DFT results

| Crystal | Space group | Functional | Mean shortest distance from Ga to any other atom [Å] | Mean shortest distance from Al to any other atom [Å] |
|---|---|---|---|---|
| AlGa3NPAs2 | Cm | r2SCAN | 2.032 | 1.916 |